First-principles data

Crystal, Symmetry, Functional, Absorption of a small sphere in water (400 to 700 nm) [μm²/μm³], Absorption of a small sphere in water (700 to 1350 nm) [μm²/μm³]
Sc6AgGa5, Cmmm, r²SCAN, 15, 3.7
MgZrAg2, Fm-3m, r²SCAN, 25, 7.1